Simulation summary

tetragonal O4 Pb2 Ta1 (#139)
functional: WC
density of states within about 0.2 eV of the Fermi level: 0.387 states/eV per atom

monoclinic Ag1 Au1 Pd8 (#10), at the lattice parameters of Cu$_8$AgAu
functional: DFT-PBEsol
density of states within about 0.2 eV of the Fermi level: 1.415 states/eV per atom
shear modulus (Hill average): 99.21 GPa
Young's modulus (Hill average): 276.6 GPa
Poisson's ratio (Hill average): 0.394
longitudinal speed of sound in a polycrystal: 6.121 km/s
transverse speed of sound in a polycrystal: 2.559 km/s

monoclinic Rh1 Ta1 (#11)
functional: DFT-PBEsol
density of states within about 0.2 eV of the Fermi level: 0.665 states/eV per atom
mean Fermi velocity: 4.720 10⁵ m/s
shear modulus (Hill average): 85.00 GPa
Young's modulus (Hill average): 229.1 GPa
Poisson's ratio (Hill average): 0.347
longitudinal speed of sound in a polycrystal: 4.897 km/s

B2 RhIn, (001)-plane biaxial strain: -1.5%
functional: DFT-HSE06
density of states within about 0.2 eV of the Fermi level: 0.254 states/eV per atom
mean Fermi velocity: 8.849 10⁵ m/s